DFT results

Ba$_3$SrNb$_2$O$_9$ (space group P$\bar{3}$m1, #164), Rb substituting for Ba (Rb$_{Ba}$) (12-fold site), substitution level 1/9 by DSH (remark: doubtful: the k-mesh, or the interpolation on it, may be too coarse) → computed energy gap between occupied and unoccupied states 0.474 eV
ordered PbSnS$_{1.75}$Se$_{0.25}$ (space group Pm, #6) by HSE06 → computed energy gap between occupied and unoccupied states 0.124 eV
hexagonal InGaO3 (space group P63/mmc), Pd substituting for In, 1 in 8 by DD-r²SCANH → computed energy gap between occupied and unoccupied states 3.095 eV, net μ$_{spin}$ per cell 1 μB, highest spin moment of any atom 0.677 μB
Ge2ZrTiO6 (space group R3m), Ga substituting for Ge (site 2 of 2), 1 in 6 by WC → computed energy gap between occupied and unoccupied states 0.269 eV
InSiTe$_3$ (space group P$\bar{3}$1m, #162), Pt substituting for Si (Pt$_{Si}$), substitution level 1/6 by r²SCAN+rVV10 → computed energy gap between occupied and unoccupied states 0.000 eV
In$_4$Ga$_4$Te$_7$I (space group Cm, #8), near configuration by PBEsol → computed energy gap between occupied and unoccupied states 0.000 eV
gamma-InSe, Ta substituting for In (Ta$_{In}$) (site 2 of 2), substitution level 1/14 by LDA → computed energy gap between occupied and unoccupied states 0.000 eV
CdIn4Sb4S (space group Cm), Ge substituting for Sb (site 4 of 4), 1 in 12 by LDA → computed energy gap between occupied and unoccupied states 0.000 eV
Ba$_2$LaCu$_5$S$_6$ (space group C2/m, #12), N substituting for S (N$_{S}$) (3-fold site), substitution level 1/12 by HISS → computed energy gap between occupied and unoccupied states 0.977 eV, net μ$_{spin}$ per cell 1 μB, highest spin moment of any atom 0.313 μB
Mg$_3$In$_2$O$_6$ (space group R3m, #160), Pb substituting for In (Pb$_{In}$) (5-fold site), substitution level 1/6 by B3LYP → computed energy gap between occupied and unoccupied states 0.000 eV
ordered Ga$_{0.5}$Al$_{1.5}$BP$_3$ (space group C2, #5), Si substituting for P (Si$_{P}$) (next to 2 Al and 2 B), substitution level 1/18 by TPSSh → computed energy gap between occupied and unoccupied states 0.430 eV, net μ$_{spin}$ per cell 0.999 μB, highest spin moment of any atom 0.162 μB
RuAl$_2$ (space group I4/mmm, #139), Hf substituting for Ru (Hf$_{Ru}$), substitution level 1/9 by HSE06 (remark: doubtful: the moment doesn't fit the electron count, so bands are partly filled on this k-mesh) → computed energy gap between occupied and unoccupied states 0.000 eV, net μ$_{spin}$ per cell 3.499 μB, highest spin moment of any atom 1.025 μB
Tl$_3$FeCl$_5$ (space group Fmmm, #69) by MS1 → computed energy gap between occupied and unoccupied states 0.942 eV
wurtzite-derived ZnSiN$_2$, Pt substituting for Zn (Pt$_{Zn}$), substitution level 1/8 by optB86b-vdW → computed energy gap between occupied and unoccupied states 0.120 eV
VTaO$_4$ (space group C2/m, #12), neutral Ta antisite on the vanadium site (Ta$_{V}$), periodic cell with 36 atoms by r2SCAN → computed energy gap between occupied and unoccupied states 0.043 eV
wolframite-type MgMoO$_4$, P substituting for Mg (P$_{Mg}$), substitution level 1/4 by HSE06 → computed energy gap between occupied and unoccupied states 1.589 eV, net μ$_{spin}$ per cell 3 μB, highest spin moment of any atom 1.160 μB
wolframite-type InTaO$_4$, Co substituting for Ta (Co$_{Ta}$), substitution level 1/4 by r2SCAN → computed energy gap between occupied and unoccupied states 0.529 eV
ordered In$_{0.4}$Al$_{0.6}$N (space group I$\bar{4}$m2, #119), C substituting for N (C$_{N}$) (site 3 of 3), substitution level 1/25 by AM05 → computed energy gap between occupied and unoccupied states 0.294 eV
Cu2MnGeSe4 (space group Pmn21), neutral Ge vacancy, 32-atom cell by r2SCAN → computed energy gap between occupied and unoccupied states 0.000 eV
ordered In$_{0.75}$Al$_{0.25}$As (space group I$\bar{4}$2m, #121) by PBEsol → computed energy gap between occupied and unoccupied states 0.163 eV
ordered AlP$_{0.5}$As$_{0.5}$ (space group Pca2$_1$, #29), neutral vacant P site (Va$_{P}$), periodic cell with 32 atoms by PBEsol → computed energy gap between occupied and unoccupied states 0.000 eV
Sr$_2$ZnAsBi (space group P2$_1$/m, #11) by PBEsol (remark: doubtful: it relaxed to a cell whose proportions differ from the given one's by over 8%) → computed energy gap between occupied and unoccupied states 0.090 eV
ordered Si$_{0.5}$Ge$_{0.25}$Sn$_{0.25}$ (space group P3m1, #156), Bi substituting for Sn (Bi$_{Sn}$) (next to 3 Ge and 1 Si), substitution level 1/12 by r²SCAN+SOC → computed energy gap between occupied and unoccupied states 0.000 eV
Na$_2$Ga$_2$GeSe$_6$ (space group Fdd2, #43), In substituting for Ge (In$_{Ge}$), substitution level 1/4 by DD-r²SCANH → computed energy gap between occupied and unoccupied states 0.000 eV, highest spin moment of any atom 0.173 μB